RbAuS2 [Cmcm, No. 63] was studied in DFT-PBEsol, where its bulk modulus K equals 18 GPa. Within SevenNet-0 (machine-learned potential), TiPtO4 [I41md, No. 109] is found to have a bulk modulus K of 205 GPa. Within DFT-PBEsol, AlMgZnSbO6 [R3, No. 146] is found to have a bulk modulus K of 194 GPa. Cs2SrCdAs2 [P-4m2, No. 115] was studied in PET-OMAD-S+D3(BJ) (machine-learned potential), where its bulk modulus K equals 27 GPa.